r2SCAN gives GaPt₂Sc₂ in C2/c an unscreened plasma energy of the conduction electrons of 2.99 eV, a minimum unscreened plasma energy over polarizations of 2.21 eV, a lowest plasmon energy ħω_pl of 12.62 eV, a −ε_1/ε_2 at 633 nm of 0.13, a solar energy absorption of an opaque layer of 43 % and a visible light transmission (VLT) through a 10 nm film of 31 %. r2SCAN predicts that ZnRh₂Ge in Fm3̄m has an unscreened plasma energy of the conduction electrons of 5.16 eV, a lowest plasmon energy ħω_pl of 19.45 eV, a solar energy absorption of an opaque layer of 47 %, a visible light transmission (VLT) through a 10 nm film of 23 % and a mean imaginary dielectric constant ε₂ due to interband transitions at wavelengths of 800 to 2500 nm of 19.